First-principles data

Within PBE, rhombohedral Cr2(CN2)3 (R-3c) (compare: mixture) is found to have a volume per atom (PBE) of 11.33 Å3/atom, an energy of formation calculated with the PBE functional of -0.061 eV/atom and a max. atomic moment μ_max (PBE) of 2.42 Bohr magnetons.
Within r2SCAN fit to orders, mean field, RbCr5Te2Se6 (C2/m) is found to have a MFA Curie temperature from a fit to different magnetic orderings of 300 K.
Within r2SCAN, monoclinic Ta2SiTe4 (P21/c) is found to have a cell volume per atom of 27.4 Å3/atom.
Within r2SCAN, orthorhombic Na5V3O8 (F222) is found to have a calculated density of 3.89 g cm⁻³, an energy relative to the most stable decomposition products of 91 meV per atom and an E_coh of 4.91 eV/atom.
cubic GdHg2Tl (Fm-3m) was studied in r2SCAN, where its cell volume per atom equals 25.0 Å3/atom.
tetragonal KPb2 (I4/mcm) was studied in PBE, where its enthalpy of formation equals -0.01 eV/atom.
Within PBE, tetragonal Li4Tl2BiSb (P4/mmm) is found to have a calculated density of 7.04 g cm⁻³, an energy relative to the most stable decomposition products of 22 meV per atom, an E_coh of 2.36 eV/atom and a DOS at E_F of 0.004 per eV per atom.
Within r2SCAN, harmonic, cubic LaCu2In (Fm-3m) (element: Cu) is found to have a lowest zone-center optical phonon frequency from r2SCAN (imaginary modes shown as negative) of 80 cm⁻¹, a highest q = 0 phonon frequency from the analytic part of the r2SCAN dynamical matrix of 152 cm⁻¹, a lowest wavenumber of the cell-doubling phonons calculated with r2SCAN (negative if imaginary) of 5 cm⁻¹, a frequency of the leading phonon instability in r²SCAN (negative, 0 if no mode is unstable) of 0 cm⁻¹, a r²SCAN maximum phonon frequency ω_max of 154 cm⁻¹ and a mode-averaged phonon frequency ω_avg from the r2SCAN meta-GGA of 96 cm⁻¹.
Within r2SCAN+rVV10, rhombohedral Li4EuSb2 (R-3m) is found to have an enthalpy of formation of -0.89 eV/atom.
Within r2SCAN, orthorhombic Na5(C2)(CN)(CN2) (Imm2) is found to have a calculated density of 2.06 g cm⁻³, an energy relative to the most stable decomposition products of 108 meV per atom and an E_coh of 4.44 eV/atom.
cubic YHg (Pm-3m) was studied in r2SCAN, where its bulk modulus B equals 73 GPa.
Within PBE, tetragonal TaW3 (P4/mmm) is found to have a cell volume per atom of 16.6 Å3/atom.